Computed values

the reaction HCHO* → HCO* + H* on Mo(110) precovered with 2.7 CH2CHCH2 per nm², 1.12 nm² cell
functional: harmonic transition-state theory on r2SCAN+rVV10//rev-vdW-DF2
remark: the same calculation in rev-vdW-DF2 missed its lab check on clean surfaces' barriers
log10(k_1/s⁻¹), forward step, T = 200 °C: 8.9
log10(k_1/s⁻¹), forward step, T = 300 °C: 9.7
log10(k_1/s⁻¹), forward step, T = 400 °C: 10.2
lg(k_rev/s⁻¹) at 300 °C, site-normalised, unit coverages: 2.6

surface reaction N2H4(ads) → 2 NH2(ads) on Ru(10-15) with 1.8 EtCp per nm² coadsorbed, 1.69 nm² cell
functional: harmonic transition-state theory on optB88-vdW//rev-vdW-DF2
remark: the same calculation in rev-vdW-DF2 missed its lab check on clean surfaces' barriers
log10(k_1/s⁻¹), forward step, T = 200 °C: 11.4
log10(k_1/s⁻¹), forward step, T = 300 °C: 11.8
log10(k_1/s⁻¹), forward step, T = 400 °C: 12.0
lg(k_rev/s⁻¹) at 300 °C, site-normalised, unit coverages: -11.8

elementary step N2H4* → NH2NH* + H* on EtCp-covered Ir(111) (1.9 EtCp nm⁻²), 1.61 nm² cell
functional: harmonic transition-state theory on rev-vdW-DF2
remark: this method missed its lab check on clean surfaces' barriers
log10(k_1/s⁻¹), forward step, T = 200 °C: 5.7
log10(k_1/s⁻¹), forward step, T = 300 °C: 6.8
log10(k_1/s⁻¹), forward step, T = 400 °C: 7.5
lg(k_rev/s⁻¹) at 300 °C, site-normalised, unit coverages: 6.3

reaction Rh(Me-amd)(CO)2* → Rh(Me-amd)(CO)* + CO* on Rh(111) precovered with 5.7 NH per nm², 1.57 nm² cell, Me-amd: N,N'-dimethylacetamidinate
functional: harmonic transition-state theory on r2SCAN+rVV10//rev-vdW-DF2
remark: the same calculation in rev-vdW-DF2 missed its lab check on clean surfaces' barriers; the slab's lower magnetic state isn't used; may be too fast, as any rise to the separated fragments isn't counted
log10(k_1/s⁻¹), forward step, T = 200 °C: 10.2
log10(k_1/s⁻¹), forward step, T = 300 °C: 10.7
log10(k_1/s⁻¹), forward step, T = 400 °C: 11.0
log10 of the reactive sticking coefficient at 300 °C, neglecting site blocking by the layer: 0.0

reaction Al(CH3)2(Cp)* → Al(CH3)(Cp)* + CH3* on Al-terminated D023-ZrAl3(110)
functional: harmonic transition-state theory on rev-vdW-DF2
remark: this method missed its lab check on barriers; the saddle has no imaginary mode on a rigid slab
log10(k_1/s⁻¹), forward step, T = 200 °C: 12.4
log10(k_1/s⁻¹), forward step, T = 300 °C: 12.4
log10(k_1/s⁻¹), forward step, T = 400 °C: 12.4
lg(k_rev/s⁻¹) at 300 °C, site-normalised, unit coverages: 10.6
log10 γ at 300 °C, γ = reaction probability per gas-surface collision: 0.0

the reaction SiH4* + Cl* → SiH3* + HCl* on Si-terminated tetragonal MoSi2(112) precovered with 8.1 Cl per nm², 1.24 nm² cell
functional: harmonic transition-state theory on rev-vdW-DF2
remark: this method missed its lab check on clean surfaces' barriers; the surface itself rearranges; the layer has a lower arrangement that the search missed; the barrier may be too high, as the path starts above the reactants' lowest state; the layer rearranges into a higher form than its reference, and a lower one may exist; may include a further rebuilding of the surface
log10 of the forward rate constant in s⁻¹ at 200 °C, per site at unit coverages: -7.6
log10 of the forward rate constant in s⁻¹ at 300 °C, per site at unit coverages: -4.2
log10 of the forward rate constant in s⁻¹ at 400 °C, per site at unit coverages: -1.8

reaction NiCpN* → NiN* + (Cp)* on Al-terminated NiAl(100)
functional: harmonic transition-state theory on optB88-vdW//rev-vdW-DF2
remark: the same calculation in rev-vdW-DF2 missed its lab check on barriers; no saddle, and the path may rise further
log10(k_1/s⁻¹), forward step, T = 200 °C: 10.0
log10(k_1/s⁻¹), forward step, T = 300 °C: 10.5
log10(k_1/s⁻¹), forward step, T = 400 °C: 10.9
lg(k_rev/s⁻¹) at 300 °C, site-normalised, unit coverages: 7.5

surface reaction SiF2I2_ads → SiF2I_ads + I_ads on CoSi2(110), Co/Si termination
functional: harmonic transition-state theory on r2SCAN+rVV10//rev-vdW-DF2
remark: the same calculation in rev-vdW-DF2 missed its lab check on barriers
log10(k_1/s⁻¹), forward step, T = 200 °C: 10.3
log10(k_1/s⁻¹), forward step, T = 300 °C: 10.7
log10(k_1/s⁻¹), forward step, T = 400 °C: 10.9
lg(k_rev/s⁻¹) at 300 °C, site-normalised, unit coverages: -4.9
log10 γ at 300 °C, γ = reaction probability per gas-surface collision: 0.0

the reaction CH2CCH* → CH2CC* + H* on Al/Cu-terminated θ-CuAl2(101)
functional: harmonic transition-state theory on rev-vdW-DF2
remark: this method missed its lab check on barriers
log10(k_1/s⁻¹), forward step, T = 200 °C: -1.3
log10(k_1/s⁻¹), forward step, T = 300 °C: 1.3
log10(k_1/s⁻¹), forward step, T = 400 °C: 3.2
lg(k_rev/s⁻¹) at 300 °C, site-normalised, unit coverages: 4.1